optB88-vdW run on LiScRhSb in F-43m finished: G_Hill = 50.37 GPa, isotropic Young's modulus in the Voigt–Reuss–Hill (VRH) scheme = 130.4 GPa, elastic stiffness constant C11 = 146.2 GPa, elastic stiffness constant C12 = 85.61 GPa, elastic stiffness constant C44 = 70.81 GPa
HSE run on Co3Ag2Cu3 in P3m1 finished: computed band gap = 0.0 eV
HSE run on BaBi2Al2O7 in R32, +0.75% biaxial strain in the (0001) plane finished: a-axis lattice constant = 5.566 angstrom, unit-cell parameter c = 24.17 angstrom, calculated density = 5.542 g/cc, mean nearest-neighbour distance = 1.893 angstrom, min. Bi–1NN distance = 2.060 angstrom, longest Bi bond length in the first coordination shell = 2.060 angstrom
LDA run on Cd3HgO4 in Pm-3m finished: N(E) within ~0.4 eV of E_F = 0.102 states/eV per atom, maximum zone-centre phonon frequency ω_max of the modelled cell = 400.1 cm⁻¹, mixing energy relative to CdO and HgO in the Fm-3m structure = 0.696 meV per atom
r²SCAN run on SrNi2Si2N in I4/mmm finished: a-axis lattice constant = 3.832 angstrom, unit-cell parameter c = 11.81 angstrom, calculated density = 5.271 g/cc, mean nearest-neighbour distance = 2.073 angstrom, min. N–1NN distance = 1.727 angstrom, longest N bond length in the first coordination shell = 1.727 angstrom
MS2 run on Ba4MnZn3Ge4 in I-42m finished: net magnetization = 0.4 μB per atom
LDA run on LaScIn2N4 in Cmmm finished: N(E) within ~0.2 eV of E_F = 0.075 states/eV per atom
PET-MAD-S 1.6 (machine-learned potential) run on scandium sesquiselenide (Sc2Se3) in R-3c finished: atomic volume = 24 A^3/atom
optPBE-vdW run on Sc4Ru in I4/m finished: atomic volume = 22 A^3/atom
SevenNet-l3i5+D3(BJ) (machine-learned potential) run on calcium indium oxide (CaIn2O4) in Cmcm, under biaxial strain of +1.5% in the (100) plane finished: lowest zone-centre optic mode frequency (negative when imaginary) = 47.59 cm⁻¹
GGA-PBEsol run on Ag3CuIn2 in Pm finished: lowest zone-centre optic mode frequency (negative when imaginary) = 60.31 cm⁻¹
HSE run on Ag5Pd in R32 (remark: without LO-TO splitting) finished: maximum zone-center phonon frequency (no LO-TO splitting) = 168 cm⁻¹